Calculated properties

Calculations on La2C2I [C2/c] with r2SCAN+rVV10 yield a ρ of 6.00 g cm⁻³, an energy above the lowest-energy combination of other phases of -99 meV per atom, an energy of cohesion of 5.99 eV/atom and a DOS at the Fermi level of 0.39 per eV per atom.
With r2SCAN+rVV10, we obtain for vanadium(IV) oxybromide (VOBr2) [Immm] a ρ of 4.54 g cm⁻³, an energy above the lowest-energy combination of other phases of 29 meV per atom and an energy of cohesion of 4.30 eV/atom.
With r2SCAN+rVV10, we obtain for PbICl3 [C2/m] an atomic volume of 31.5 Å³/atom.
With r²SCAN, we obtain for Rb2PdC2 [P-31m] a ρ of 3.77 g cm⁻³, an energy above the lowest-energy combination of other phases of 7 meV per atom and an energy of cohesion of 4.20 eV/atom.
With r2SCAN+rVV10, we obtain for K2LuF5 [Cmcm] an atomic volume of 16.2 Å³/atom.
With r2SCAN+rVV10, we obtain for Zr2Ni2GaSb [P-4m2] an effective mass of electrons of 0.70 m₀.
With r²SCAN, we obtain for BP5 [Amm2] a ρ of 2.64 g cm⁻³, an energy above the lowest-energy combination of other phases of 135 meV per atom, an energy of cohesion of 3.88 eV/atom and a DOS at the Fermi level of 0.21 per eV per atom.
Calculations on ThGeP2N6 [P1] with r²SCAN yield a heat of formation of -0.77 eV/atom.
With r2SCAN+rVV10, we obtain for Nb4MoSb2Te2 [C2/m] an atomic volume of 21.3 Å³/atom.
With HSE06, we obtain for Pb3ZrO6 [R3] a calculated smallest direct gap of 3.02 eV and a calculated E_g^SOC of 2.98 eV.
With r2SCAN+rVV10, we obtain for Cs2TeI4 [P4/mmm] a ρ of 4.19 g cm⁻³, an energy above the lowest-energy combination of other phases of 53 meV per atom and an energy of cohesion of 2.49 eV/atom.
Calculations on VFeP [F-43m] with HSE06 yield a calculated smallest direct gap of 2.33 eV.
Calculations on NiSi3 [R3m] with GGA-PBEsol yield a net magnetization of 0.00 μB per atom.
Calculations on α-titanium carbosilicide with time-dependent r2SCAN yield an energy loss at the strongest EEL peak by time-dependent density functional theory of 21.0 eV.
With HSE06, we obtain for cesium heptafluoroxenate(VI) (CsXeF7) [P213] a calculated band gap of 4.87 eV.
With r2SCAN with the coupling to phonons, we obtain for La5AcIn2 [I4/mmm] an electronic specific heat coefficient γ calculated with r2SCAN of 133.42 mJ/(mol K²).
With r²SCAN, we obtain for CsPb2Ta3O10 [Amm2] an atomic volume of 15.2 Å³/atom.
Calculations on YBi(BO3)2 [R32] with r²SCAN yield a ρ of 5.51 g cm⁻³, an energy above the lowest-energy combination of other phases of 54 meV per atom and an energy of cohesion of 6.21 eV/atom.
With r2SCAN+rVV10, we obtain for LiInGeTe4 [I-4] an atomic volume of 32.3 Å³/atom.
Calculations on Nb2Se3Cl4 [P1] with r2SCAN+rVV10 yield a ρ of 4.14 g cm⁻³, an energy above the lowest-energy combination of other phases of 22 meV per atom and an energy of cohesion of 4.24 eV/atom.
Calculations on K2IrSe6 [R-3] with r2SCAN+rVV10 yield a solar absorptance α_s (flat surface) of 73 %, a −ε′/ε″ (633 nm) of 0.00, a reflectivity R(λ = 633 nm) of 27 %, a visible light transmission (VLT) at 200 nm film thickness of 2 % and a polarised reflectance contrast ΔR at 633 nm of 3 points.
Calculations on Lu2Ni3B6 [Cmmm] with PBEsol, Reuss's bound at 300 K yield a bulk modulus in the Reuss approximation at room temperature calculated with the PBEsol functional of 200.2 GPa.
Calculations on double perovskite Ba2LuNbO6 with r²SCAN yield a net magnetization of 0.00 μB per atom.
Calculations on Rb4MgI6 [R-3c] with r²SCAN yield a net magnetization of 0.00 μB per atom.